Computed values

Task: estimate the WC result for In substituting for Zn (site 2 of 2) in MgZnO2 (space group C222) (1 in 12) (remark: doubtful: it includes the strain energy of another functional's geometry).
Answer: ΔE<sub>sub</sub> 1.25 eV